Computed values

Nb6SnTa (Pm-3)
functional: r²SCAN
formation energy per atom: -0.15 eV atom⁻¹

ordered CdTe0.5S0.5 (P3m1)
functional: r2SCAN+rVV10
formation energy per atom: -0.60 eV atom⁻¹

B2GaNi5 (Immm)
functional: r²SCAN
formation energy per atom: -0.27 eV atom⁻¹

Rb2CePuSe4 (P2/m)
functional: r2SCAN+rVV10
formation energy per atom: -1.92 eV atom⁻¹

C15H16O2 (P21)
functional: r2SCAN+rVV10
formation energy per atom: -0.13 eV atom⁻¹

Ca2Ga3Pd (Cm)
functional: r²SCAN
formation energy per atom: -0.69 eV atom⁻¹

I5PPu4 (C2/m)
functional: r2SCAN+U
formation energy per atom: -1.42 eV atom⁻¹

Cs2CuSbBr6 (Fm-3m)
functional: r2SCAN+rVV10
formation energy per atom: -1.21 eV atom⁻¹

F8PbSr2 (Cm)
functional: r²SCAN
formation energy per atom: -3.27 eV atom⁻¹

Ba2RhIr3Sn4 (P-4m2)
functional: r²SCAN
formation energy per atom: -0.53 eV atom⁻¹

Pd2AgGe4 (R-3m)
functional: r²SCAN
formation energy per atom: -0.06 eV atom⁻¹

C2H8NO6P (P21/c)
functional: r2SCAN+rVV10
formation energy per atom: -1.10 eV atom⁻¹

Pt2Ta5V (P-4m2)
functional: r²SCAN
formation energy per atom: -0.46 eV atom⁻¹

CuGaNb6 (Pm-3)
functional: r²SCAN
formation energy per atom: -0.07 eV atom⁻¹

Au4Sn2Bi3 (C2/m)
functional: r2SCAN+rVV10
formation energy per atom: -0.02 eV atom⁻¹

B4Cd3O12Pb3 (P63/m)
functional: r²SCAN
formation energy per atom: -1.93 eV atom⁻¹

DyO6Pm3 (R-3)
functional: r²SCAN
formation energy per atom: -3.73 eV atom⁻¹

LaRh6Ge3Sb (P-6m2)
functional: r²SCAN
formation energy per atom: -0.73 eV atom⁻¹

BaCa5 (Cm)
functional: r²SCAN
formation energy per atom: 0.01 eV atom⁻¹

AgCl6NaNp (P-31c)
functional: r2SCAN+rVV10
formation energy per atom: -1.85 eV atom⁻¹

CuSiO3·H2O (R-3)
functional: r²SCAN
formation energy per atom: -1.70 eV atom⁻¹
lab value: formation enthalpy -324.8 kcal/mol for CuSiO3(H2O) (dioptase)

ordered HfGa0.5Al2.5 (Pbam)
functional: r²SCAN
formation energy per atom: -0.40 eV atom⁻¹

Ga2Pt2RhSnY3 (Amm2)
functional: r²SCAN
formation energy per atom: -1.10 eV atom⁻¹

Ag2Pd3Te8 (C2/m)
functional: r2SCAN+rVV10
formation energy per atom: -0.19 eV atom⁻¹

O3RhY (Cmcm)
functional: r²SCAN
formation energy per atom: -2.41 eV atom⁻¹

CsSe2Te4 (P1)
functional: r2SCAN+rVV10
formation energy per atom: -0.33 eV atom⁻¹

C19H13NO (P-1)
functional: r2SCAN+rVV10
formation energy per atom: -0.04 eV atom⁻¹

AlHSe2 (Pm)
functional: r2SCAN+rVV10
formation energy per atom: -0.61 eV atom⁻¹

BaGePt2 (Pnma)
functional: r²SCAN
formation energy per atom: -0.85 eV atom⁻¹

Mg2NbN3 (Cmc21)
functional: r²SCAN
formation energy per atom: -1.20 eV atom⁻¹

CaLa2Ni (Cmcm)
functional: r²SCAN
formation energy per atom: -0.10 eV atom⁻¹

Ba2Bi3Pd4Sr (P-4m2)
functional: r2SCAN+rVV10
formation energy per atom: -0.74 eV atom⁻¹